Computed values

We ran PBEsol on Cl substituting for Al at the Σ5 (210)[001] symmetric tilt grain boundary in L12 Al3Sc (one solute atom per 1.12 nm²) (remark: not checked against measurements) and found that its E$_{seg}$,min (from a substitutional site in bulk Al$_3$Sc, negative if bound) is -1.29 eV.